| compound | system | theory | remark | result |
|---|---|---|---|---|
| an adlayer of acac on Al/Ru-terminated RuAl(110) | 1.01 nm² cell, acac: acetylacetonate | r2SCAN+rVV10//rev-vdW-DF2 | not checked against measurements; the slab's lower magnetic state isn't used | E_f/adsorbate (mean) at 1.0 per nm², gas references CH4, H2O and H2 3.85 eV; E_f/adsorbate (mean) at 2.0 per nm², gas references CH4, H2O and H2 3.78 eV; E_f/adsorbate (mean) at 3.0 per nm², gas references CH4, H2O and H2 3.96 eV; E_f/adsorbate (mean) at 3.9 per nm², gas references CH4, H2O and H2 4.91 eV |
| surface-bound CH3C on the (100) facet of rhodium | cell cross-section 1.16 nm^2 | optB88-vdW//rev-vdW-DF2 | - | average formation energy per adsorbed species at 0.9 per square nanometre, relative to CH4 and H2 in the gas phase 0.83 eV; average formation energy per adsorbed species at 3.4 per square nanometre, relative to CH4 and H2 in the gas phase 0.84 eV; average formation energy per adsorbed species at 5.2 per square nanometre, relative to CH4 and H2 in the gas phase 0.87 eV; average formation energy per adsorbed species at 6.9 per square nanometre, relative to CH4 and H2 in the gas phase 0.91 eV; average formation energy per adsorbed species at 7.7 per square nanometre, relative to CH4 and H2 in the gas phase 1.08 eV; average formation energy per adsorbed species at 8.6 per square nanometre, relative to CH4 and H2 in the gas phase 1.23 eV |
| adlayer of Me-amd on Al/Cu-terminated η2-CuAl(001) (axes b < c < a) | 1.48 nm² cell, Me-amd: N,N'-dimethylacetamidinate | RPBE//rev-vdW-DF2 | not checked against measurements; a forced packing, past saturation | E_f/adsorbate (mean) at 4.1 per nm², gas references CH4, NH3 and H2 5.62 eV |
| adlayer of NiCp on Al-terminated Ni2Al3(10-11) | cell cross-section 1.93 nm^2 | rev-vdW-DF2 | not checked against measurements | ΔEf per adsorbate at 0.5 nm^-2 vs. Ni(s), CH4(g), H2(g), mean 3.53 eV; ΔEf per adsorbate at 1.0 nm^-2 vs. Ni(s), CH4(g), H2(g), mean 3.53 eV; ΔEf per adsorbate at 1.6 nm^-2 vs. Ni(s), CH4(g), H2(g), mean 3.53 eV; ΔEf per adsorbate at 2.1 nm^-2 vs. Ni(s), CH4(g), H2(g), mean 3.53 eV; ΔEf per adsorbate at 2.6 nm^-2 vs. Ni(s), CH4(g), H2(g), mean 3.69 eV; ΔEf per adsorbate at 3.1 nm^-2 vs. Ni(s), CH4(g), H2(g), mean 3.88 eV |
| atomic O adlayer on the Al/Cu-terminated θ-CuAl2(101) surface | cell cross-section 1.41 nm^2 | rev-vdW-DF2 | not checked against measurements; lies above a mixture of thinner and denser layers in rev-vdW-DF2 | ΔEf per adsorbate at 2.1 nm^-2 vs. O2(g), mean -4.16 eV; ΔEf per adsorbate at 4.3 nm^-2 vs. O2(g), mean -4.10 eV |
| an adlayer of Al(CH3) on Al-terminated D023-ZrAl3(110) | 1.47 nm² cell | RPBE//rev-vdW-DF2 | not checked against measurements; lies above a mixture of thinner and denser layers in rev-vdW-DF2 | ΔEf per adsorbate at 2.7 nm^-2 vs. Al(s), CH4(g), H2(g), mean 0.39 eV |